formula; system; method; r_min(W–Si) measured from the solute [Å]; r_min(W–Ni) measured from the solute [Å]; Q_Bader(W solute) [e]; atomic volume of the W solute (Voronoi) [Å³]
W substituting for Ni at the (101) twin boundary in MnP-type NiSi; most stable site, one solute atom per 1.01 nm²; r²SCAN; 2.49; 2.61; 0.27; 13.8